According to r²SCAN, interstitial hydrogen in low-density amorphous InGaZnO4 (5.24 g/cm³) (168-atom cell, configuration 5) (remark: a learned potential made the glass; not checked against measurements; the RPA puts such levels lower in energy) has a +1/-1 charge-state transition level measured downward from the CBM (each charge at its preferred site, non-hydride configurations excluded at -1) of -0.87 eV and an E_C − ε(+1/-1) with each charge state at its lowest-energy site of -0.63 eV.

According to optB88-vdW//rev-vdW-DF2, Mo((CH3)3CN)(N(CH3)2) adsorbed on Si-terminated Mo5Si3(110) (remark: the same calculation in rev-vdW-DF2 missed its lab check; a ligand is bound by another atom than usual) has an E_form using solid Mo and CH4, NH3 and H2 gases as references of 3.12 eV.

At the HSE06 on r²SCAN geometries level, an O atom (bonded to 3 In and 1 Zn; 2.68 Å from the defect) at an O vacancy holding two H (charge +2; as one H on metal and a hydroxyl; the missing O was bonded to 1 In and 3 Zn; nearest metals Zn at 1.8 Å, In at 2.0 Å, Zn at 2.4 Å, Zn at 2.4 Å and In at 3.6 Å) in amorphous multicomponent oxide with In, Ga and Zn cations in a mole ratio of 5:1:6 (remark: such values missed their lab check; a learned potential made the glass; includes a lasting rearrangement of the glass) shows a ¹⁷O quadrupole coupling C_Q (eQV_zz/h) of -1.71 MHz.

At the HSE06-D3(BJ)//r²SCAN+rVV10 level, an inhibitor layer of octylphosphonic acid (bound by OctPO3H2 + OH* → PC8H18O3* + H2O) on methylated a-SiO2 (SiOCH model) with 2.8 Si-CH3 and 1.4 OH per nm² (supercell area of 1.45 nm²) (remark: r2SCAN+rVV10 missed its lab check on layers' densities and losses; another form might fill its gaps; one patch of a glass that a learned potential made; the slab may have a lower form) shows a full-layer coverage, until sites run out or further molecules gain over 0.7 eV less than the first of 0.7 molecules per nm².

At the r²SCAN on r²SCAN+rVV10 geometries level, the N_O defect at the head-to-tail 90° (011) domain wall in Pca21 HfO2 (a twin that exchanges b and c, by the operation (a,c,b), charge -1, defect at (0.25, 0.75, 0.75) of the non-polar parent's cell, 3-fold O site, one defect per 74 Å² of wall, wall moving with oxygen staying in its cation tetrahedron) (remark: not checked against measurements; the periodic cell distorts the wall's potential step; the wall slides freely from some places; uncorrected for its images' field, which can attract the wall) shows an overall activation energy for the domain wall to cross the defect, easier direction of 0.184 eV and a largest overall uphill energy for the domain wall to get past the defect, harder of the two directions of 0.224 eV.

According to r²SCAN on r²SCAN+rVV10 geometries, a C atom (in C2H6Al; bonded to 3 H and Al) of reacted AlMe2Cl (split into C2H6Al (on W) and Cl (on W)) on bare W(110) (coverage 0.88 per nm²) (remark: other products may be lower) has a Bader charge on C in the ground state of -0.78 e, a net Bader charge of the core-ionized carbon atom, core-hole charge included of -1.35 e and a Bader electrons gained by the adsorbate upon core-hole creation (overestimates the charge transfer) of 0.74.

According to HSE, Te on O's site in monoclinic ZrO2 (P21/c) (on the O site with 3 Zr neighbours at a mean 2.09 Å, net spin 1 μB at charge +1 and 0 μB at charge 0) (remark: it has rearranged away from the named sites; one charge is never the lowest (negative U); the host also self-traps holes; such energies were too low in their lab check) has an E_em^vert (h⁺ capture, initial q = 0) of 1.70 eV and a vertical photoionization energy for hole emission from charge state +1 of 3.76 eV.

At the r²SCAN-D4//ωB97X-D3(BJ) level, the product complex of the gas-phase ligand exchange WF6 + Al(N(CH3)2)3 → W(N(CH3)2)F5 + Al(N(CH3)2)2F (in the singlet electronic state) (remark: not checked against measurements) shows an enthalpy relative to the separated reactants at 298 K of -157.0 kJ/mol.

At the r²SCAN + dilute-defect thermodynamics with r²SCAN vibrations level, an Al vacancy defect (Vac_Al) in AlSc (Pm-3m) (remark: this method missed its lab check on diffusion in compounds) shows a log₁₀ of the thermal-equilibrium defect concentration per lattice site at 400 °C at exact stoichiometry of -7.3, a log₁₀ of the thermal-equilibrium defect concentration per lattice site at 400 °C for an 0.2 at.% Al excess of -9.1 and a log₁₀ of the thermal-equilibrium defect concentration per lattice site at 400 °C for an 0.2 at.% Sc excess of -5.6.

At the LDA level, layered hexagonal phase of AlN containing calcium at 16.7% and vanadium at 8.33% of the cation sites, constrained to stay flat (zero stress, one Al36Ca8V4N48 special quasirandom structure (SQS)) (remark: not checked against measurements) shows a total energy difference with respect to the wurtzite phase of 172.5 meV per formula unit.

At the r²SCAN ΔSCF on r²SCAN+rVV10 geometries level, an Al atom (in C4H10AlO; bonded to O and C, and to 2 Ru of the surface) of reacted AlMe2(OiPr) (split into C4H10AlO (on Al and Ru) and CH3 (on Ru)) on RuAl(110) (clean surface) (adsorbed at a surface density of 1.00 × 10¹⁴ per cm²) (remark: its lab check passed, but had no case like this; its calibration, in a metal, may not carry over; other products may be lower) shows an Al 2p3/2 binding energy (referenced to the Fermi level, calibrated to one measured line) of 72.41 eV.

At the B2GP-PLYP-D3(BJ)//ωB97X-D3(BJ) level, F atom loss from gaseous PtF4 to form PtF3 (remark: not checked against measurements) shows an energy required to break the bond at T = 0 K of 2.98 eV.

According to HSE06 on r²SCAN geometries, an O atom (bonded to 4 In; 3.53 Å from the defect) at an O vacancy (charge 0; the missing O was bonded to 3 In; nearest metals In at 1.7 Å, In at 2.1 Å, In at 2.1 Å, In at 3.1 Å and In at 3.6 Å) in amorphous multicomponent oxide with In, Ga and Zn cations in a mole ratio of 10:1:1 (remark: such values missed their lab check; a learned potential made the glass) has a ¹⁷O quadrupole coupling C_Q (eQV_zz/h) of 3.04 MHz.

According to r²SCAN + transition-state theory with r²SCAN vibrations, the Zr adatom on CrB-structured ZrSi(001) with mixed Si–Zr termination (surface reconstruction not considered) (remark: this method missed its lab check on pure metals' adatoms; its lowest form is Zr on Si's site plus Si adatom; uses lower magnetic states in which it wasn't relaxed; this ideal face wouldn't be stable in equilibrium) has a log10 of the defect diffusion coefficient in cm²/s at 300 °C perpendicular to [100] of -22.1, a log10(δD_s / cm³ s⁻¹) at 100 °C across [100], stoichiometric crystal of -62.9, a log10(δD_s / cm³ s⁻¹) at 300 °C across [100], stoichiometric crystal of -43.5 and a log10(δD_s / cm³ s⁻¹) at 400 °C across [100], stoichiometric crystal of -38.2.

According to ωB97M-V//PBE0-D3(BJ), the gas-phase reaction Se(NiPr2)2 → SeH(NiPr2) + iPrN=CMe2 (remark: not checked against measurements) has a molar enthalpy of reaction, Δ_rH_m, at 298 K of 21.8 kJ/mol, a ΔG (298 K, 1 bar) of -41 kJ/mol, a ΔG (500 K, 1 bar) of -85 kJ/mol and a ΔG (700 K, 1 bar) of -128 kJ/mol.

At the HSE06 + Boltzmann transport with a constant mean free path level, L12 LaSn3 (Pm-3m) (relaxed using the r2SCAN functional) (remark: the same calculation in r2SCAN missed its lab check) shows a single-band carrier concentration at 295 K from the absolute value of the mean R_H of 8.26 ×10²² cm⁻³ and a Hall mobility μ_H at 295 K per nanometer of mean free path of 0.782 cm² V⁻¹ s⁻¹.

According to scalar-relativistic LDA, an isolated pair of neutral Li and Au atoms (lowest electronic state found, head-on collision, by centre-of-mass energy) (remark: not checked against measurements) has a closest-approach distance at 1000 eV of 0.3579 Å and a closest-approach distance at 3000 eV of 0.2239 Å.

At the rev-vdW-DF2 level, SiI3N(C(CH3)(NCH(CH3)2))(CH(CH3)2) adsorbed on Ni-terminated δ-Ni2Si(100) (axes b < a < c) (remark: this method missed its lab check; a lower, chelated state may have been missed) shows an adsorption energy E_ads (negative = bound) of -1.94 eV and a formation energy w.r.t. CH4(g), NH3(g), SiH4(g), HI(g) and H2(g) of 2.14 eV.

According to harmonic transition-state theory on rev-vdW-DF2, cyclo[C(CH2CH2)CHCHCHCHCH]_ad + O_ad → cyclo[C(CHCH2)CHCHCHCHCH]_ad + OH_ad on the (10-15) surface of Ru (remark: this method missed its lab check on barriers; a lower path, on which other bonds change too, may exist) has a lg(k_f/s⁻¹) at 200 °C, site-normalised, unit coverages of -1.3, a lg(k_f/s⁻¹) at 300 °C, site-normalised, unit coverages of 1.2, a lg(k_f/s⁻¹) at 400 °C, site-normalised, unit coverages of 2.9 and a base-10 logarithm of the per-site reverse rate constant in s⁻¹ at 300 °C and unit coverages of -2.6.

At the GGA-PBEsol level, wurtzite Al0.75Sc0.25N with Zr on 6.25% of the cation sites and compensating vacancies on 2.08% of the cation sites ((0001) film at -2% biaxial strain, one quasi-random Al32Sc12Zr3N48 cell, single domain) (remark: the same calculation in r2SCAN+rVV10 missed its lab check) shows an effective piezoelectric coefficient d33,f of a clamped film along the film normal of 10.88 pm/V.

At the rev-vdW-DF2 level, Ta(C2H4)I4(ads) on Al3Ta(110) with Al termination shows a net adsorbate charge (Bader partitioning of the electron density) of -2.02 e, an adsorption-induced work function shift Δφ for a surface area of 1.4 nm² per adsorbate of 0.99 eV and a highest adsorbate normal-mode frequency (harmonic approximation) of 3036 cm^-1.

At the r²SCAN+rVV10 level, SO2 on (2×1) Si0.5Ge0.5(100) with the dimer dangling bonds saturated by hydrogen, one H per dimer atom (non-dissociative adsorption, θ = 0.82 nm⁻²) (remark: one random arrangement of the alloy) shows a min. nonbonded d(S···H), S in adsorbate, H in surface of 2.44 Å and a largest S-O bond length change, adsorbed minus free molecule of 0.009 Å.

At the r²SCAN level, an O atom (bonded to 3 In; 3.67 Å from the defect) at interstitial H (charge -1; as a hydroxyl; nearest metals In at 2.5 Å, In at 2.5 Å, In at 2.6 Å, In at 2.8 Å and In at 2.8 Å) in In2O3 in the amorphous phase (remark: such values missed their lab check; a learned potential made the glass; it may ionize in a larger cell; metals trap two of the electrons, and in HSE06 such forms are almost never as stable as charge +1; includes a lasting rearrangement of the glass) shows a ¹⁷O quadrupole coupling C_Q (eQV_zz/h) of 4.83 MHz and a quadrupolar asymmetry parameter η_Q of 0.45.

According to r²SCAN, a Zn atom (bonded to 4 O; 3.12 Å from the defect) at an O vacancy holding two H (charge 0; as two H on metals; the missing O was bonded to 2 Ga and 1 Zn; nearest metals Ga at 1.8 Å, Zn at 1.9 Å, Ga at 2.2 Å, Zn at 3.2 Å and Ga at 3.2 Å) in amorphous Ga-Zn mixed oxide with a molar Ga-to-Zn ratio of 1:1 (remark: not checked against measurements; a learned potential made the glass; with the core hole its sign may differ) has an initial-state Zn 1s core-level shift (CLS) from the mean Zn binding energy in the defect-free film of 0.12 eV and an initial-state ΔBE(Zn 1s) vs. the same atom without the defect of -0.01 eV.

At the scalar-relativistic r²SCAN level, an isolated pair of neutral B and As atoms (lowest electronic state found, spin-unrestricted) shows an expectation value of the S² operator with the atoms 0.1 Å apart of 0.68, an expectation value of the S² operator with the atoms 0.125 Å apart of 0.00, an expectation value of the S² operator with the atoms 0.15 Å apart of 0.00, an expectation value of the S² operator with the atoms 0.2 Å apart of 0.00, an expectation value of the S² operator with the atoms 0.25 Å apart of 0.00 and an expectation value of the S² operator with the atoms 0.3 Å apart of 0.00.

According to r²SCAN, IrSn4 (Ccce) (axis convention c < a < b) has a unit-cell parameter a of 6.343 Å, a cell parameter along the b axis of 11.559 Å and a length of lattice vector c of 6.330 Å.

According to B3LYP-D4/C-PCM with no outer waters, [Fe(C3H4N2)(H2O)5]²⁺(aq) (octahedral, quintet, ligand bound by 1 ring N, protonated at ring N; ligand, in any protonation state: imidazole) has a harmonic wavenumber of the highest-frequency mode of 3834 cm^-1.

At the scalar-relativistic ωB97M-V level, a two-atom system of uncharged Zn and Br in free space (lowest electronic state found, classical scattering, repulsive part of the potential, vs. center-of-mass energy) (remark: not checked against measurements) shows a diffusion cross section at 100 eV of 3.81 Å², a diffusion cross section at 300 eV of 2.39 Å², a diffusion cross section at 1000 eV of 1.35 Å² and a diffusion cross section at 3000 eV of 0.694 Å².

According to r²SCAN, the H–H complex (H_i–H_i) in sapphire (Al2O3) (charge +2, C1 symmetry, atom: one of the defect's two H, with 1 O as neighbours) has a H···A distance (A = nearest acceptor faced by O–H, here O) of 1.7 Å, a donor–acceptor distance d(O···O) for the closest acceptor faced by O–H of 2.69 Å and a ∠O–H···O (nearest acceptor faced by O–H) of 174 °.

According to HSE06 (partly with r²SCAN force constants) + T-matrix and Boltzmann transport, a vacant Ga lattice site in GaP ([defect] = 1×10²⁰ cm⁻³, q = -3, ignoring scattering from mobile carriers) (remark: the same calculation in r2SCAN missed its lab check on dopants that give free carriers; the defect's scattering is probably a little low; the change in the bonds probably reaches beyond the atoms calculated; from a small supercell, whose images affect the defect strongly; a lower structure may have been missed; this charge state may not be the stable one) has an average phonon-defect scattering rate at 0.5 THz of 0.056 ns⁻¹, an average phonon-defect scattering rate at 1 THz of 0.96 ns⁻¹, an average phonon-defect scattering rate at 1.5 THz of 5.8 ns⁻¹, an average phonon-defect scattering rate at 2 THz of 24 ns⁻¹ and an average phonon-defect scattering rate at 3 THz of 75 ns⁻¹.

At the DD-PBE0 on HSE06 geometries level, a C vacancy defect (Vac_C) in 3C-CSi (3C polytype, charge +1, spin 1/2, about Cs symmetry, nucleus: Si with 4 C at 1.88 to 1.89 Å, 3.03 Å from the atom with the most spin, mean of 4 alike) shows a spin density integrated over the atom's Voronoi cell of 0.009 electrons.

At the LAK on r²SCAN geometries level, an O atom (bonded to 2 In and 1 Ga; 3.50 Å from the defect) at an O vacancy holding one H (charge -1; as H on metal; the missing O was bonded to 3 In and 1 Ga; nearest metals Ga at 1.3 Å, In at 1.7 Å, In at 2.6 Å, In at 2.6 Å and In at 3.7 Å) in amorphous In-Ga mixed oxide with a molar In-to-Ga ratio of 3:1 (remark: such values missed their lab check; a learned potential made the glass; metals trap two of the electrons, and in HSE06 such forms are almost never as stable as charge +1) shows a ¹⁷O quadrupole coupling C_Q (eQV_zz/h) of 5.19 MHz.